Calculated properties

Q: What does PBE+D4 give for the trigonal ordered Ga₀.₂₅Al₀.₇₅N(112̄0) surface in P3m1 (4.7 Å film) (remark: doubtful: it includes the strain energy of another functional's geometry)?
A: The specific surface energy is 2.64 J m⁻².

Task: estimate the DFT-PBEsol result for the B2 AlRh(110) surface in Pm3̄m (6.4 Å film) (remark: doubtful: it includes the strain energy of another functional's geometry).
Answer: specific surface energy 2.14 J m⁻²

Q: What does PW91 give for the orthorhombic ordered W₀.₅Mo₀.₅(010) surface in Cmmm (4.5 Å film) (remark: doubtful: it includes the strain energy of another functional's geometry)?
A: The specific surface energy is 2.83 J m⁻².

Task: estimate the DFT (LDA) result for the (111) surface of Ba in Fm-3m (10.7 Å film).
Answer: specific surface energy 0.39 J m⁻²

Q: What does PET-OMAD-S (machine-learned potential) give for the (001) surface of zabuyelite (Li2CO3) in C2/c (8.7 Å film)?
A: The specific surface energy is 0.20 J m⁻².

Task: estimate the vdW-DF-C09 result for the orthorhombic ordered Hf₀.₅Ti₀.₅Si₂(010) surface in Amm2 (5.4 Å film) (remark: doubtful: it includes the strain energy of another functional's geometry).
Answer: specific surface energy 2.47 J m⁻²

Task: estimate the PET-OMat-S (machine-learned potential) result for the cubic AlAuGa(110) surface in F4̄3m (6.5 Å film).
Answer: specific surface energy 0.84 J m⁻²

Task: estimate the DFT (LDA) result for the tetragonal Al₄Sr(100) surface in I4/mmm (8.8 Å film) (remark: doubtful: it includes the strain energy of another functional's geometry).
Answer: specific surface energy 0.96 J m⁻²

In the lab, In (I4/mmm) shows a mean surface energy of 0.63 J/m² (generally measured just below melting point).
Task: estimate the DFT-PBEsol result for the (001) surface of In in I4/mmm (13.6 Å film) (remark: doubtful: the k-mesh, or the interpolation on it, may be too coarse).
Answer: specific surface energy 0.49 J m⁻²

Q: What does PET-OMat-S (machine-learned potential) give for the tetragonal Ag₂NiSn(100) surface in P4/nmm (4.2 Å film)?
A: The specific surface energy is 0.81 J m⁻².

Q: What does PET-OMAD-S (machine-learned potential) give for the tetragonal Ga₂InP₃(100) surface in I4̄m2 (5.9 Å film)?
A: The specific surface energy is 0.84 J m⁻².

Task: estimate the DFT-PBE result for the monoclinic BrPbS₂Sb(100) surface in C2/m (13.7 Å film) (remark: doubtful: it includes the strain energy of another functional's geometry).
Answer: specific surface energy 0.11 J m⁻²

Q: What does DFT-PBEsol give for the rhombohedral Al₂CS(112̄0) surface in R3m (6.9 Å film) (remark: doubtful: it includes the strain energy of another functional's geometry)?
A: The specific surface energy is 1.30 J m⁻².

Q: What does MACE-MPA-0 (machine-learned potential) give for the trigonal CGeSi₂(112̄0) surface in P3m1 (10.4 Å film)?
A: The specific surface energy is 0.59 J m⁻².

Q: What does DFT (LDA) give for the (10-10) surface of delafossite CuInO2 in R-3m (3.8 Å film) (remark: doubtful: it includes the strain energy of another functional's geometry)?
A: The specific surface energy is 1.39 J m⁻².

Task: estimate the MACE-MPA-0 (machine-learned potential) result for the (010) surface of Ti2NbN3 in Immm (4.3 Å film).
Answer: specific surface energy 1.42 J m⁻²

Task: estimate the DFT-PBEsol result for the orthorhombic Co₃Ni₂Ru(110) surface in Pmmm (4.1 Å film).
Answer: specific surface energy 2.38 J m⁻²

Q: What does PET-OMat-S (machine-learned potential) give for the tetragonal CoMn₂Pd(110) surface in P4/mmm (4.1 Å film)?
A: The specific surface energy is 1.78 J m⁻².

Q: What does PET-OMat-S (machine-learned potential) give for the (001) surface of testibiopalladite (PdSbTe) (6.6 Å film)?
A: The specific surface energy is 0.39 J m⁻².

Task: estimate the DFT-PBEsol result for the monoclinic NbO₅V(010) surface in Cm (7.4 Å film).
Answer: specific surface energy 0.49 J m⁻²

Q: What does DFT-PBEsol give for the orthorhombic Ge₂NiPt(010) surface in Pmc2₁ (12.1 Å film)?
A: The specific surface energy is 2.02 J m⁻².

Task: estimate the PET-MAD-S 1.6 (machine-learned potential) result for the (11-20) surface of Ga2CS in R3m (8.8 Å film).
Answer: specific surface energy 1.10 J m⁻²

Q: What does WC give for the (111) surface of purple gold (Al₂Au) (6.9 Å film) (remark: doubtful: it includes the strain energy of another functional's geometry)?
A: The specific surface energy is 1.17 J m⁻².

Q: What does DFT-PBEsol give for the orthorhombic Ba₂CuO₃(001) surface in Immm (13.0 Å film)?
A: The specific surface energy is 0.46 J m⁻².

When O2Zr (monoclinic, P21/c) is measured, the mean surface energy is 1.9 J/m² (surface enthalpy, derived from calorimetric data).
Q: What does MACE-MPA-0 (machine-learned potential) give for the monoclinic O₂Zr(001) surface in P2₁/c (10.4 Å film)?
A: The specific surface energy is 1.10 J m⁻².

Q: What does MACE-MPA-0 (machine-learned potential) give for the monoclinic FePdSi₂(001) surface in P2₁ (18.7 Å film)?
A: The specific surface energy is 1.47 J m⁻².

Q: What does DFT (r2SCAN) give for the (11-20) surface of Ga5PAs4 in R3m (4.0 Å film) (remark: doubtful: it includes the strain energy of another functional's geometry)?
A: The specific surface energy is 0.58 J m⁻².

Task: estimate the SCAN result for the cubic CaCl₂(111) surface in Fm3̄m (3.8 Å film) (remark: doubtful: it includes the strain energy of another functional's geometry).
Answer: specific surface energy 0.24 J m⁻²

Task: estimate the PET-OMat-S (machine-learned potential) result for the orthorhombic ordered Ga₀.₄Al₀.₆Sb(100) surface in Imm2 (6.5 Å film).
Answer: specific surface energy 0.52 J m⁻²

Task: estimate the r²SCAN+rVV10 result for the hexagonal FeNi(112̄0) surface in P6̄m2 (4.9 Å film) (remark: doubtful: it includes the strain energy of another functional's geometry).
Answer: specific surface energy 2.52 J m⁻²

Q: What does DFT-PBEsol give for the tetragonal ordered W₀.₂₅Mo₀.₇₅(110) surface in P4/mmm (8.9 Å film)?
A: The specific surface energy is 3.21 J m⁻².

Q: What does DFT-PBEsol give for the orthorhombic AgCa₂Ge(010) surface in Amm2 (3.9 Å film)?
A: The specific surface energy is 0.73 J m⁻².